Calculated properties

At the HSE06 on r2SCAN geometries level, an O atom (bonded to 1 In, 1 Ga and 1 Zn; 2.78 Å from the defect) at interstitial H (charge -1; as H on metal; nearest metals Zn at 1.6 Å, Zn at 1.7 Å, Zn at 2.5 Å, Zn at 2.9 Å and Zn at 3.1 Å) in low-density a-InGaZnO4 (ρ = 5.53 g/cm³) (remark: such values missed their lab check; a learned potential made the glass; usually not the lowest form at this charge; includes a lasting rearrangement of the glass) shows a NQCC C_Q for ¹⁷O of 4.83 MHz.